Calculated properties

Calculations on orthorhombic SnGe<sub>6</sub>Se<sub>2</sub>S<sub>3</sub>Te<sub>2</sub> (Imm2) with DFT (PBEsol) (remark: doubtful: the cell and its end members may not have kept one structure) yield a formation energy referenced to the Imm2 phases of SnGe<sub>6</sub>Se<sub>5</sub>Te<sub>2</sub> and SnGe<sub>6</sub>S<sub>5</sub>Te<sub>2</sub> of 7.141 meV/atom. With hybrid DFT (HSE06), we obtain for orthorhombic BaCaSnAsP (Cmc2<sub>1</sub>) an E<sub>form</sub> of -0.93 eV per atom. With SOGGA, we obtain for Va<sub>Tl</sub><sup>0</sup> in monoclinic NaTlCdTe<sub>2</sub> (C2/m) (30-atom host supercell, chemical potentials taken from the elemental phases) a ΔE<sub>f</sub> of 1.05 eV. With hybrid DFT (HSE06), we obtain for the (11-20) face of hexagonal ThCd<sub>2</sub> (P6/mmm) (7.5 Å slab) (remark: doubtful) a mean density of states in a window of roughly ±0.2 eV centred on E<sub>F</sub> of 0.894 states/eV per atom.